Calculated properties

monoclinic K$_{2}$ErBiSe$_{4}$ (space group P2/m) by r²SCAN+rVV10 -> field gradient Vzz (Bi) 4.59 ×10²¹ V/m², field gradient's asymmetry (Bi) 0.43, quadrupole coupling size (Bi) 46.8 MHz, highest NQR line (Bi) 7.69 MHz
monoclinic YScNi (space group C2/m) by r2SCAN -> field gradient Vzz (Ni) -4.06 ×10²¹ V/m², field gradient's asymmetry (Ni) 0.26, quadrupole coupling size (Ni) 15.9 MHz, highest NQR line (Ni) 8.04 MHz
KMgH2F (space group P4/mmm) by r2SCAN -> field gradient Vzz (F) 4.62 ×10²¹ V/m², field gradient's asymmetry (F) 0.00
tetragonal SmOBr (space group P4/nmm) by r²SCAN+rVV10 -> field gradient Vzz (O) 0.70 ×10²¹ V/m², field gradient's asymmetry (O) 0.00, quadrupole coupling size (O) 0.435 MHz, highest NQR line (O) 0.130 MHz, field gradient Vzz (Br) -6.22 ×10²¹ V/m², field gradient's asymmetry (Br) 0.00
T′-Sm2CuO4 (space group I4/mmm) by r²SCAN+U -> field gradient Vzz (Cu) -5.25 ×10²¹ V/m², field gradient's asymmetry (Cu) 0.00, quadrupole coupling size (Cu) 27.9 MHz, highest NQR line (Cu) 14.0 MHz
SrAgAu2Al2 (space group P-3m1) by r2SCAN -> field gradient Vzz (Al) 1.62 ×10²¹ V/m², field gradient's asymmetry (Al) 0.00, quadrupole coupling size (Al) 5.75 MHz, highest NQR line (Al) 1.72 MHz
monoclinic Bi$_{3}$AsSe$_{2}$ (space group C2/c) by r²SCAN+rVV10 -> field gradient Vzz (As) -7.14 ×10²¹ V/m², field gradient's asymmetry (As) 0.57, quadrupole coupling size (As) 53.7 MHz, highest NQR line (As) 28.2 MHz
trigonal K$_{2}$LiMnCl$_{6}$ (space group P$\bar{3}$m1) by r²SCAN+U+rVV10 -> field gradient Vzz (Cl) 11.6 ×10²¹ V/m², field gradient's asymmetry (Cl) 0.15, quadrupole coupling size (Cl) 22.9 MHz, highest NQR line (Cl) 11.5 MHz
tetragonal Zr$_{4}$MnBi$_{2}$ (space group I4/mcm) by r2SCAN -> field gradient Vzz (Zr) 4.05 ×10²¹ V/m², field gradient's asymmetry (Zr) 0.33, quadrupole coupling size (Zr) 17.2 MHz, highest NQR line (Zr) 5.06 MHz, field gradient Vzz (Mn) 0.98 ×10²¹ V/m², field gradient's asymmetry (Mn) 0.00
AuAlCr4S8 (space group F-43m) by r2SCAN -> field gradient Vzz (Al) 0.103 ×10²¹ V/m², field gradient's asymmetry (Al) 0.00, quadrupole coupling size (Al) 0.366 MHz, highest NQR line (Al) 0.110 MHz, field gradient Vzz (Cr) -0.55 ×10²¹ V/m², field gradient's asymmetry (Cr) 0.37
tetragonal Sc$_{4}$MoSi$_{3}$ (space group I4/mcm) by r2SCAN -> field gradient Vzz (Sc) -2.53 ×10²¹ V/m², field gradient's asymmetry (Sc) 0.64, quadrupole coupling size (Sc) 13.5 MHz, highest NQR line (Sc) 2.76 MHz, field gradient Vzz (Mo) -7.65 ×10²¹ V/m², field gradient's asymmetry (Mo) 0.00
orthorhombic Sr$_{3}$Ni$_{6}$As$_{2}$P$_{4}$ (space group Immm) by r2SCAN -> field gradient Vzz (As) 8.20 ×10²¹ V/m², field gradient's asymmetry (As) 0.21, quadrupole coupling size (As) 61.7 MHz, highest NQR line (As) 31.1 MHz, field gradient Vzz (P) 1.65 ×10²¹ V/m², field gradient's asymmetry (P) 0.07
tetragonal RhZnAl$_{4}$ (space group I4$_{1}$/amd) by r2SCAN -> field gradient Vzz (Rh) -0.42 ×10²¹ V/m², field gradient's asymmetry (Rh) 0.00, field gradient Vzz (Zn) 0.60 ×10²¹ V/m², field gradient's asymmetry (Zn) 0.00, quadrupole coupling size (Zn) 1.76 MHz, highest NQR line (Zn) 0.527 MHz
Li2BiPuS4 (space group P2/m) by r2SCAN -> field gradient Vzz (Bi) 3.21 ×10²¹ V/m², field gradient's asymmetry (Bi) 0.08, quadrupole coupling size (Bi) 32.8 MHz, highest NQR line (Bi) 5.46 MHz
BaSrPt8B2 (space group P6/mmm) by r2SCAN -> field gradient Vzz (Ba) 20.5 ×10²¹ V/m², field gradient's asymmetry (Ba) 0.00, quadrupole coupling size (Ba) 117 MHz, highest NQR line (Ba) 58.5 MHz, field gradient Vzz (Sr) 9.81 ×10²¹ V/m², field gradient's asymmetry (Sr) 0.00
hexagonal Sc$_{2}$Cu$_{3}$Si (space group P6$_{3}$/mmc) by r2SCAN -> field gradient Vzz (Sc) -1.50 ×10²¹ V/m², field gradient's asymmetry (Sc) 0.00, quadrupole coupling size (Sc) 7.99 MHz, highest NQR line (Sc) 1.71 MHz, field gradient Vzz (Cu) 2.70 ×10²¹ V/m², field gradient's asymmetry (Cu) 0.24